Simulation summary

crystal	space group	system	method	spin-up minus spin-down p occupation in the atom's PAW sphere [electrons]
α-quartz SiO2	P3221	Be on Si's site, charge -1, spin 1/2, about C1 symmetry, nucleus: O with 1 Si at 1.62 Å and 1 Be at 1.64 Å, 2.27 Å from the atom with the most spin	hybrid DFT (HSE06)	0.391
baddeleyite-type hafnium dioxide	-	O vacancy, charge -1, spin 1/2, on the O site with 4 Hf at a mean 2.20 Å, about C1 symmetry, nucleus: O with 4 Hf at 2.12 to 2.24 Å, 3.91 Å from the atom with the most spin	hybrid DFT (HSE06)	0.013